(100) tetragonal ZrO₂ surface in P4₂/nmc, slab thickness = 7.2 Å by BLYP -> calculated smallest direct gap 3.570 eV; vs measured: ZrO2 (tetragonal, P42/nmc): smallest direct gap = 5.87 eV (film, nanostructure, 5 nm layers in Al2O3 nanolaminate, Al2O3 absorption subtracted, optical transmission and reflection)
MoPt₂, thin (001)-oriented layer, ~12 Å thick, outermost Pt replaced by Pd by PBEsol -> density of states within about 0.2 eV of the Fermi level 0.931 states/eV per atom
beta-Ga2O3 in C2/m, (100) surface, 6.1 Å film by PBE -> mean distance to the nearest neighbour 1.888 Å, distance between the film's outermost nuclei 4.157 Å, shortest distance between two atoms 1.872 Å
(100) orthorhombic TiSiO₄ surface in Cmmm, slab thickness = 12.6 Å by r2SCAN -> surface energy 0.83 J/m2